| formula | space group | system | functional | remark | result | observed |
|---|---|---|---|---|---|---|
| B4N3P | P-6m2 | - | PET-OMat-S+D3(BJ) (machine-learned potential) | - | lowest optical phonon frequency at Γ (imaginary shown as negative) -474.9 cm^-1 | - |
| ordered Sc0.5Al0.5N | R3m, #160 | - | GGA-PBEsol | - | lowest optical phonon frequency at Γ (imaginary shown as negative) 161.6 cm^-1 | - |
| AlGaO3 | R32 | - | GGA-PBEsol | - | lowest optical phonon frequency at Γ (imaginary shown as negative) 189.7 cm^-1; mean clamped-ion dielectric constant 3.773; static refractive index n(0) averaged over directions 1.942; n_e − n_o -0.026 | - |
| HfSe2 | - | sheet, +2.4% uniaxial strain in its plane, at right angles to a shortest lattice vector, other dimensions held | GGA-PBE | - | lowest optical phonon frequency at Γ (imaginary shown as negative) 86.89 cm^-1 | - |
| ordered Zn2Ge0.5Si0.5O4 | P3m1, #156 | - | SevenNet-l3i5 (machine-learned potential) | - | lowest optical phonon frequency at Γ (imaginary shown as negative) -31.46 cm^-1 | - |
| rock-salt CaSe | Fm-3m | +2.4% uniaxial strain along [111] | LDA | - | lowest optical phonon frequency at Γ (imaginary shown as negative) 185.6 cm^-1; mean clamped-ion dielectric constant 6.013; static refractive index n(0) averaged over directions 2.452; n_e − n_o 0.009 | unstrained CaSe (B1, Fm-3m): refractive index = 2.274 (at 589 nm); unstrained CaSe (rock-salt, Fm-3m): electronic permittivity = 5.1 |
| O2Zr | P42/nmc, #137 | -3% axial strain in the [001] direction | rigid-ion Morse (force field) | doubtful: this method may have relaxed the cell to another structure than the given one | lowest optical phonon frequency at Γ (imaginary shown as negative) 454.9 cm^-1 | - |
| ordered InSe0.5S0.5 | P3m1, #156 | - | PBE+D3(BJ) | - | lowest optical phonon frequency at Γ (imaginary shown as negative) 23.06 cm^-1 | - |
| GaLiO6Ti2 | P4/mmm, #123 | - | SevenNet-0 (machine-learned potential) | - | lowest optical phonon frequency at Γ (imaginary shown as negative) -284.3 cm^-1 | - |
| BaCuFTe | P4/nmm, #129 | - | GGA-PBEsol | - | lowest optical phonon frequency at Γ (imaginary shown as negative) -34.07 cm^-1 | - |
| Hf2NbSi4Zr | Pmmm, #47 | - | MACE-MPA-0 (machine-learned potential) | - | lowest optical phonon frequency at Γ (imaginary shown as negative) -95.53 cm^-1 | - |
| ordered GeS0.25Se0.75 | Pmmm, #47 | - | PET-OMAD-S (machine-learned potential) | - | lowest optical phonon frequency at Γ (imaginary shown as negative) -111.5 cm^-1 | - |
| ordered AlAs0.25P0.75 | P-43m, #215 | +1.5% biaxial strain parallel to (111) | GFN1-xTB (tight binding) | - | lowest optical phonon frequency at Γ (imaginary shown as negative) 100.6 cm^-1 | - |
| Ni2FeCo | Pmm2 | - | PET-OMat-S (machine-learned potential) | - | lowest optical phonon frequency at Γ (imaginary shown as negative) 135.2 cm^-1 | - |
| YSc2InN4 | I-4m2 | - | LDA | - | lowest optical phonon frequency at Γ (imaginary shown as negative) 138.0 cm^-1 | - |
| CGe5Sn2 | P3m1, #156 | - | GFN1-xTB (tight binding) | - | lowest optical phonon frequency at Γ (imaginary shown as negative) 30.78 cm^-1 | - |
| ordered W0.5Mo0.5O2 | P-6m2, #187 | - | optB88-vdW | - | lowest optical phonon frequency at Γ (imaginary shown as negative) 29.87 cm^-1 | - |
| CdZnS2 | R3m | - | Stillinger-Weber (force field) | - | lowest optical phonon frequency at Γ (imaginary shown as negative) 98.42 cm^-1 | - |
| F4MgSr | R-3m, #166 | - | GGA-PBEsol | - | lowest optical phonon frequency at Γ (imaginary shown as negative) -105.8 cm^-1; mean clamped-ion dielectric constant 2.274; static refractive index n(0) averaged over directions 1.508; n_e − n_o 0.007 | - |
| NbPS4 | I-4, #82 | -2% biaxial strain parallel to (001) | r²SCAN | - | lowest optical phonon frequency at Γ (imaginary shown as negative) 113.2 cm^-1 | - |
| Ge2SbTa | R3m, #160 | - | PET-OMat-S (machine-learned potential) | doubtful: it relaxed to a cell whose proportions differ from the given one's by over 8% | lowest optical phonon frequency at Γ (imaginary shown as negative) 76.18 cm^-1 | - |
| w-BN | - | - | LAK | - | lowest optical phonon frequency at Γ (imaginary shown as negative) 492.7 cm^-1 | - |
| W2MoS9 | Cmmm | - | PET-OMAD-S (machine-learned potential) | - | lowest optical phonon frequency at Γ (imaginary shown as negative) -126.4 cm^-1 | - |
| CO6Si2 | C222, #21 | - | SevenNet-0 (machine-learned potential) | - | lowest optical phonon frequency at Γ (imaginary shown as negative) -133.5 cm^-1 | - |
| cubic CaO3Zr | Pm-3m, #221 | under an applied pressure of 4.5 GPa | r²SCAN | - | lowest optical phonon frequency at Γ (imaginary shown as negative) -180.3 cm^-1 | - |
| SiTh | P63/mmc, #194 | -3% axial strain in the [0001] direction | PET-OMat-S (machine-learned potential) | - | lowest optical phonon frequency at Γ (imaginary shown as negative) 52.05 cm^-1 | - |
| H4ScZr | R-3m, #166 | - | PET-MAD-S 1.6 (machine-learned potential) | - | lowest optical phonon frequency at Γ (imaginary shown as negative) 185.5 cm^-1 | - |
| ordered In0.5Ga0.5Se | P4/mmm, #123 | - | PW91 | - | lowest optical phonon frequency at Γ (imaginary shown as negative) 25.30 cm^-1 | - |
| wurtzite AlSb | - | -1.5% axial strain in the [0001] direction | r²SCAN | - | lowest optical phonon frequency at Γ (imaginary shown as negative) 48.23 cm^-1 | - |
| PdPtTe2 | P-3m1, #164 | - | SevenNet-0 (machine-learned potential) | - | lowest optical phonon frequency at Γ (imaginary shown as negative) -30.64 cm^-1 | - |
| HfMoN2 | P-6m2 | -1% biaxial strain in the (0001) plane | GGA-PBEsol | - | lowest optical phonon frequency at Γ (imaginary shown as negative) 108.7 cm^-1 | - |
| Al3BP3Sb | P3m1, #156 | - | PET-OMat-S (machine-learned potential) | - | lowest optical phonon frequency at Γ (imaginary shown as negative) 57.82 cm^-1 | - |